Simulation summary

1. Cl on the W site at the (112)[1-10] symmetric tilt grain boundary in C11b WSi2, 1 solute atom per 0.82 nm²: RPBE (remark: not checked against measurements; the solute relaxes over 1 Å off that site) E_seg at the most stable segregation site, relative to a substitutional site in bulk WSi2 (negative if bound) -1.77 eV